DFT results

Ta8WRe3Au12 (space group P4mm, #99)
functional: DFT-r2SCAN
G-modulus: 64 GPa
Young's modulus E: 172 GPa

Nb2MoAl (space group P42/mmc)
functional: DFT-r2SCAN
G-modulus: 68 GPa
Young's modulus E: 182 GPa

FeTiO3 (iron titanium trioxide) (space group Cc, #9)
functional: r²SCAN+U
G-modulus: 73 GPa
Young's modulus E: 192 GPa

Ba3InTa4O12 (space group Im-3m, #229)
functional: DFT-r2SCAN
G-modulus: 106 GPa
Young's modulus E: 270 GPa

La2Zn3Al5 (space group P4mm, #99)
functional: DFT-PBEsol
G-modulus: 53 GPa
Young's modulus E: 130 GPa

Fe4Te5 (space group P2/c, #13)
functional: DFT-r2SCAN
G-modulus: 10 GPa
Young's modulus E: 24 GPa

Sc3RuN (space group Pm-3m, #221)
functional: DFT-r2SCAN
G-modulus: 59 GPa
Young's modulus E: 155 GPa

TbReCo (space group Cmcm)
functional: DFT-r2SCAN
G-modulus: 55 GPa
Young's modulus E: 146 GPa

FeHfTe (space group F-43m)
functional: DFT-r2SCAN
G-modulus: 87 GPa
Young's modulus E: 219 GPa

Zn3BeTe4 (space group P-43m, #215)
functional: DFT-r2SCAN
G-modulus: 28 GPa
Young's modulus E: 72 GPa

BeCoSbS2 (space group Pca21)
functional: r²SCAN+rVV10
G-modulus: 84 GPa
Young's modulus E: 201 GPa

Cu3In2GaO6 (space group C2/m, #12)
functional: r²SCAN+U
G-modulus: 46 GPa
Young's modulus E: 124 GPa

half-Heusler MnIrSb
functional: DFT-r2SCAN
G-modulus: 45 GPa
Young's modulus E: 123 GPa

LiMgScWN4 (space group Pc, #7)
functional: DFT-r2SCAN
G-modulus: 57 GPa
Young's modulus E: 146 GPa

NaLiYScSeS3 (space group R3m, #160)
functional: DFT-r2SCAN
G-modulus: 33 GPa
Young's modulus E: 81 GPa

Mo4BS8Cl3 (space group P-6, #174)
functional: r²SCAN+rVV10
G-modulus: 20 GPa
Young's modulus E: 50 GPa